DFT results

When Ba2Cu2PBiO in #8 is calculated with SevenNet-0 (machine-learned potential), the formation energy is -1.0 eV/atom.

We ran DFT (LDA) on W4IrRhAl6 in #164 (remark: doubtful: it includes the strain energy of another functional's geometry) and found that its formation energy is -0.3 eV/atom.

When Y2NiAl4Ge2 in #139 is calculated with DFT-PBEsol, the formation energy is -0.7 eV/atom.

We ran PET-OMAD-S (machine-learned potential) on Ca4AgSnN2 in Amm2 and found that its formation energy is -0.8 eV/atom.